DFT results

At the r2SCAN level, MoP [P-6m2] (WC-type structure, in tension along [10-10], other stresses relaxed) shows a lateral strain normal to both the tensile axis and [-12-10] at 1% elongation of -0.2 %, a lateral strain normal to both the tensile axis and [-12-10] at 2.5% elongation of -0.6 %, a lateral strain normal to both the tensile axis and [-12-10] at 5% elongation of -1.2 %, a lateral strain normal to both the tensile axis and [-12-10] at 7.5% elongation of -1.8 %, a lateral strain normal to both the tensile axis and [-12-10] at 10% elongation of -2.4 % and a lateral strain normal to both the tensile axis and [-12-10] at 12.5% elongation of -3.0 %.
According to r2SCAN, GaN [P6_3mc] (wurtzite structure, in tension along [10-11], other stresses relaxed) has a lateral strain ε_lat parallel to [-12-10] at 15% axial extension of -1.7 %, a lateral strain ε_lat parallel to [-12-10] at 17.5% axial extension of -1.7 % and a lateral strain ε_lat parallel to [-12-10] at 18.8% axial extension of -1.6 %.
At the r2SCAN level, Cu [Fm-3m] (in compression along [111], other stresses relaxed) (remark: past the first instability in r2SCAN) shows a transverse strain perpendicular to the loading direction and to [1-10] at 14% compressive strain of 7.0 %, a transverse strain perpendicular to the loading direction and to [1-10] at 16% compressive strain of 8.9 %, a transverse strain perpendicular to the loading direction and to [1-10] at 18% compressive strain of 11.0 % and a transverse strain perpendicular to the loading direction and to [1-10] at 20% compressive strain of 13.4 %.
At the r2SCAN level, an ordered alloy with Ge substituting for 1 of 16 Si atoms in Si [Fd-3m] (neutral Si15Ge cell of symmetry F-43m, in tension along [111], other stresses relaxed) shows a lateral strain normal to both the tensile axis and [1-10] at 15% elongation of -1.4 %, a lateral strain normal to both the tensile axis and [1-10] at 17.5% elongation of -1.6 %, a lateral strain normal to both the tensile axis and [1-10] at 20% elongation of -1.7 % and a lateral strain normal to both the tensile axis and [1-10] at 22.5% elongation of -1.7 %.
According to r2SCAN, SrTiO3 [Pm-3m] (cubic perovskite structure, in tension along [111], other stresses relaxed) (remark: in r2SCAN the structure is unstable, or nearly so, even before it's strained; run without spin, though a magnetic state lies lower at the highest stress) has a lateral strain ε_lat parallel to [1-10] at 30% axial extension of -4.4 %, a lateral strain ε_lat parallel to [1-10] at 32.5% axial extension of -4.6 %, a lateral strain ε_lat parallel to [1-10] at 35% axial extension of -4.7 %, a lateral strain ε_lat parallel to [1-10] at 37.5% axial extension of -4.9 %, a lateral strain ε_lat parallel to [1-10] at 40% axial extension of -5.0 % and a lateral strain ε_lat parallel to [1-10] at 42.5% axial extension of -5.1 %.
At the r2SCAN level, MoSi2 [I4/mmm] (C11b structure, in tension along [001], other stresses relaxed) shows a lateral strain normal to both the tensile axis and [100] at 1% elongation of -0.2 %, a lateral strain normal to both the tensile axis and [100] at 2.5% elongation of -0.4 %, a lateral strain normal to both the tensile axis and [100] at 5% elongation of -0.8 % and a lateral strain normal to both the tensile axis and [100] at 7.5% elongation of -1.2 %.
According to r2SCAN, GaAs [F-43m] (under a constant hydrostatic pressure of 8 GPa, in tension along [100], other stresses relaxed, stress and strain counted from the hydrostatic state) has a lateral strain ε_lat parallel to [010] at 1% axial extension of -0.4 %, a lateral strain ε_lat parallel to [010] at 2.5% axial extension of -0.9 %, a lateral strain ε_lat parallel to [010] at 5% axial extension of -1.7 %, a lateral strain ε_lat parallel to [010] at 7.5% axial extension of -2.4 %, a lateral strain ε_lat parallel to [010] at 10% axial extension of -3.1 % and a lateral strain ε_lat parallel to [010] at 12.5% axial extension of -3.7 %.
According to r2SCAN, TiN [Fm-3m] (in tension along [110], other stresses relaxed) has a lateral strain ε_lat parallel to [001] at 1% axial extension of -0.1 %, a lateral strain ε_lat parallel to [001] at 2.5% axial extension of -0.4 %, a lateral strain ε_lat parallel to [001] at 5% axial extension of -0.8 %, a lateral strain ε_lat parallel to [001] at 7.5% axial extension of -1.3 %, a lateral strain ε_lat parallel to [001] at 10% axial extension of -1.8 % and a lateral strain ε_lat parallel to [001] at 12.5% axial extension of -2.3 %.
At the r2SCAN level, Al [Fm-3m] (under a constant hydrostatic pressure of 4 GPa, in tension along [100], other stresses relaxed, stress and strain counted from the hydrostatic state) (remark: past the first instability in r2SCAN) shows a lateral strain ε_lat parallel to [010] at 35% axial extension of -4.8 %, a lateral strain ε_lat parallel to [010] at 37.5% axial extension of -4.9 % and a lateral strain ε_lat parallel to [010] at 40% axial extension of -5.1 %.
At the r2SCAN level, CoSi2 [Fm-3m] (fluorite-type structure, under a constant hydrostatic pressure of 4 GPa, in tension along [100], other stresses relaxed, stress and strain counted from the hydrostatic state) (remark: run without spin, though a magnetic state lies lower at the highest stress; past the first instability in r2SCAN) shows a lateral strain normal to both the tensile axis and [010] at 15% elongation of -4.9 %, a lateral strain normal to both the tensile axis and [010] at 17.5% elongation of -5.6 %, a lateral strain normal to both the tensile axis and [010] at 20% elongation of -6.2 %, a lateral strain normal to both the tensile axis and [010] at 22.5% elongation of -6.7 %, a lateral strain normal to both the tensile axis and [010] at 25% elongation of -7.1 % and a lateral strain normal to both the tensile axis and [010] at 27.5% elongation of -7.5 %.
At the r2SCAN level, an ordered alloy with Si substituting for 1 of 2 Ge atoms in Ge [Fd-3m] (neutral GeSi cell of symmetry F-43m, in tension along [111], other stresses relaxed) shows a lateral strain normal to both the tensile axis and [1-10] at 15% elongation of -1.2 %, a lateral strain normal to both the tensile axis and [1-10] at 17.5% elongation of -1.3 %, a lateral strain normal to both the tensile axis and [1-10] at 20% elongation of -1.4 % and a lateral strain normal to both the tensile axis and [1-10] at 22.5% elongation of -1.3 %.
At the r2SCAN level, InP [F-43m] (under a constant hydrostatic pressure of 8 GPa, in tension along [111], other stresses relaxed, stress and strain counted from the hydrostatic state) shows a lateral strain normal to both the tensile axis and [1-10] at 1% elongation of -0.3 %, a lateral strain normal to both the tensile axis and [1-10] at 2.5% elongation of -0.7 %, a lateral strain normal to both the tensile axis and [1-10] at 5% elongation of -1.4 %, a lateral strain normal to both the tensile axis and [1-10] at 7.5% elongation of -2.1 %, a lateral strain normal to both the tensile axis and [1-10] at 10% elongation of -2.7 % and a lateral strain normal to both the tensile axis and [1-10] at 12.5% elongation of -3.1 %.
At the r2SCAN level, TaN [P-6m2] (WC-type structure, in tension along [0001], other stresses relaxed) shows a lateral strain normal to both the tensile axis and [2-1-10] at 15% elongation of -1.6 %.
According to r2SCAN, Ru [P6_3/mmc] (in tension along [2-1-10], other stresses relaxed) has a lateral strain ε_lat parallel to [0001] at 1% axial extension of -0.2 %, a lateral strain ε_lat parallel to [0001] at 2.5% axial extension of -0.5 %, a lateral strain ε_lat parallel to [0001] at 5% axial extension of -1.0 %, a lateral strain ε_lat parallel to [0001] at 7.5% axial extension of -1.5 %, a lateral strain ε_lat parallel to [0001] at 10% axial extension of -2.1 % and a lateral strain ε_lat parallel to [0001] at 12.5% axial extension of -2.9 %.
At the r2SCAN level, Ta [Im-3m] (in tension along [111], other stresses relaxed) (remark: the structure may change to another form before the highest stress; past the first instability in r2SCAN) shows a lateral strain ε_lat parallel to [1-10] at 22.5% axial extension of -6.2 %, a lateral strain ε_lat parallel to [1-10] at 25% axial extension of -6.6 %, a lateral strain ε_lat parallel to [1-10] at 27.5% axial extension of -7.0 %, a lateral strain ε_lat parallel to [1-10] at 30% axial extension of -7.4 %, a lateral strain ε_lat parallel to [1-10] at 32.5% axial extension of -7.8 % and a lateral strain ε_lat parallel to [1-10] at 35% axial extension of -8.3 %.
At the r2SCAN level, Ir [Fm-3m] (in tension along [111], other stresses relaxed) (remark: past the first instability in r2SCAN) shows a lateral strain normal to both the tensile axis and [1-10] at 10% elongation of -1.5 %, a lateral strain normal to both the tensile axis and [1-10] at 12.5% elongation of -1.8 %, a lateral strain normal to both the tensile axis and [1-10] at 15% elongation of -2.2 %, a lateral strain normal to both the tensile axis and [1-10] at 17.5% elongation of -2.5 %, a lateral strain normal to both the tensile axis and [1-10] at 20% elongation of -2.8 % and a lateral strain normal to both the tensile axis and [1-10] at 22.5% elongation of -3.1 %.